formula & case & theory & remark & result \\
\hline
(110) surface of silicon with every outermost atom terminated by a single hydrogen atom & etch step (*Si)(*SiH)2SiBr + HCl(g) → (*Si)(*SiH)SiBrCl + *SiH2 (HCl breaking the Si-Si chain bond), 1.25 nm² surface cell & RPBE//r2SCAN+rVV10 & not checked against measurements & reactant adsorption energy (negative if bound) -0.01 eV; relative energy of the product (separated reactants = 0) 1.64 eV \\
Co substituting for Al at the coincidence interface of NiAl(110) with Ta-terminated WC-type TaN(0001) & one solute atom per 1.51 nm², matched at 13:20 surface cells, rotated by 16.1°, TaN strained by 1.5% and -0.6% & DFT-r2SCAN & not checked against measurements; an idealized interface, with no sites tried inside the TaN; the host has moments that may be an artifact; its electronic state is unsure; the conductor would break within itself first & fracture-surface segregation energy of a substitutional solute relative to bulk NiAl, solute on the NiAl side (negative if bound) 0.00 eV \\